formula & space group & case & theory & remark & result \\
\hline
the reaction AlCpI2* → AlCpI* + I* on Al/Rh-terminated RhAl(110) & - & - & rev-vdW-DF2 & - & TS Al···I distance (bond cleavage) 3.31 Å; absolute value of the transition-state imaginary frequency, frozen slab 14 cm⁻¹; Bader charge on the adsorbate in the transition state (net) -0.02 e; ZPE correction to the forward barrier -0.02 eV \\
monoclinic zirconium(IV) oxide & P21/c & Ti–vacancy complex (Ti_Zr–V_O), charge -1, spin 1/2, on the O site with 3 Zr at a mean 2.09 Å, about C1 symmetry, nucleus: Zr with 6 O at 2.04 to 2.29 Å, 3.85 Å from the atom with the most spin & DD-PBE0 on HSE06 geometries & hardly checked against measurements for such a metal; the isotropic part lacks core polarization & ⁹¹Zr dipolar hyperfine term T (A∥ = a_iso + 2T) 3.74 MHz \\
clean Ru(0001) & - & band of the O-C stretch of CH3 bonded to O (one mode per cell) at the reacting site before the step OMe* → H2C=O* + H* (earlier: OMe is adsorbed alone), 1.0 nm² cell & DFT (PBEsol) & such values missed their lab check in r2SCAN+rVV10 & ω_harm 1004 cm⁻¹ \\
monoclinic gallium sesquioxide & - & substitutional K on the Ga site, charge -1, spin 1/2, on the Ga site with 6 O at a mean 2.00 Å, about C1 symmetry, nucleus: O with 3 Ga at 1.85 to 1.97 Å, 2.5 Å from the atom with the most spin & hybrid DFT (HSE06) & this charge is never the stable one & net p-electron spin within the atom's projector augmented-wave sphere 0.107 electrons \\
SiH3Cl* → SiH2Cl* + H* on Co/Si-terminated CoSi(100) with 1.9 (EtCp) per nm² already adsorbed & - & 1.56 nm² cell & harmonic transition-state theory on rev-vdW-DF2 & this method missed its lab check on clean surfaces' barriers & log10(k_rev/s⁻¹) at 300 °C, per site at unit coverages 8.8; common logarithm of the reaction probability per surface collision from the gas phase at 300 °C, layer blocking not included 0.0 \\
post-reaction complex of the ligand exchange AlF3 + SnCl4 → AlClF2 + SnCl3F in the gas phase & - & singlet & ωB97X-D3(BJ) & - & ΔS(298 K, 1 bar) relative to separated reactants -146.1 J/(mol K); d(F–Sn) of the additional bond between the reactants 2.21 Å; Mayer bond order of the additional F–Sn bond between the two reactants 0.32; total Hirshfeld charge of the reactant 1 fragment -0.10 e \\
gaseous InH2(SiMe3) & - & name: dihydrido(trimethylsilyl)indium & binary-encounter-Bethe (BEB) theory on Hartree-Fock orbitals with an ωB97M-V threshold & this method missed its lab check & maximum total electron-impact ionization cross section 17.0 Å² \\
alpha-quartz SiO2 & P3221 & Tc on Si's site, charge 0, spin 1/2, about C2 symmetry, nucleus: Tc with 4 O at 1.85 to 1.86 Å, part of the defect and with the most spin & hybrid DFT (HSE06) & transition-metal guests' couplings missed their lab check; the ground state is unsure; the orbital term is left out, and may be large & ⁹⁹Tc HFC tensor principal component closest to zero -287 MHz; ⁹⁹Tc HFC tensor principal component (intermediate in magnitude) -380 MHz; largest-magnitude principal value of the ⁹⁹Tc hyperfine tensor -733 MHz; ⁹⁹Tc isotropic HFCC from core polarisation alone -79.9 MHz \\